Computed values

Formula  Space group  Case  Method  non-dissociative NH3 adsorption energy with the r2SCAN functional [eV]
orthorhombic trizirconium tetranitride  #65  (2 0 1)-oriented surface  DFT-r2SCAN  -1.20